1. a single Cu adatom on two layers of pseudomorphic W on Ta(110): r2SCAN+rVV10 (remark: this method missed its lab check on metal adatoms; the added element's arrangement is assumed) adsorption energy from the free atom (negative if bound) -3.884 eV
2. single Ru adatom on Cu(100) with Zr in a quarter of its top layer: r2SCAN+rVV10 (remark: this method missed its lab check on metal adatoms; a lower site may have been missed; the adatom is metastable, as it's lower once it enters or rearranges the surface; probably depends on the cell's size; the added element's arrangement is assumed) adsorption energy from the free atom (negative if bound) -5.495 eV
3. lone Mo atom adsorbed on W(110) with both in-plane lattice constants expanded by 1.5%: r2SCAN+rVV10 (remark: this method missed its lab check on metal adatoms) adsorption energy from the free atom (negative if bound) -5.402 eV
4. Mo adatom on W(2 ML)/Mo(110), pseudomorphic: RPBE (remark: the same calculation in r2SCAN+rVV10 missed its lab check on metal adatoms; the added element's arrangement is assumed) adsorption energy from the free atom (negative if bound) -4.966 eV
5. Cu_1 on Rh(100): DFT (PBEsol) (remark: the same calculation in r2SCAN+rVV10 missed its lab check on metal adatoms) adsorption energy from the free atom (negative if bound) -3.922 eV
6. a single Cu adatom on one layer of pseudomorphic Cu on Ir(111): r2SCAN+rVV10 (remark: this method missed its lab check on metal adatoms; the added element's arrangement is assumed) adsorption energy from the free atom (negative if bound) -3.419 eV
7. Cl monomer on bare AlN(10-10): DFT (PBEsol) (remark: not checked against measurements) adsorption energy from the free atom (negative if bound) -2.997 eV
8. Ru monomer on bare InAs(110): rev-vdW-DF2 (remark: the same calculation in r2SCAN+rVV10 missed its lab check on metal adatoms; the adatom is metastable, as it's lower once it enters or rearranges the surface; functionals disagree on its spin) adsorption energy from the free atom (negative if bound) -3.478 eV
9. lone Cu adatom on Ti-terminated TiN(111) with nothing else adsorbed: r2SCAN+rVV10 (remark: this method missed its lab check on metal adatoms; the slab's magnetism may be an artefact) adsorption energy from the free atom (negative if bound) -3.817 eV
10. single Mo adatom on one layer of pseudomorphic Co on Ru(0001): r2SCAN+rVV10 (remark: this method missed its lab check on metal adatoms; the adatom is metastable, as it's lower once it enters or rearranges the surface; it's partly embedded in the top layer; the program warned about an electronic state; the added element's arrangement is assumed) adsorption energy from the free atom (negative if bound) -4.352 eV
11. single Cu adatom on clean Si(100)-p(2×2) with buckled dimers: HSE06+D3(BJ)//r2SCAN+rVV10 (remark: the same calculation in r2SCAN+rVV10 missed its lab check on metal adatoms; the adatom is metastable, as it's lower once it enters or rearranges the surface; D3's coefficients switch near this geometry) adsorption energy from the free atom (negative if bound) -2.860 eV
12. single Zn adatom on 1L-MoS₂: r2SCAN+rVV10 (remark: this method missed its lab check on metal adatoms) adsorption energy from the free atom (negative if bound) -0.192 eV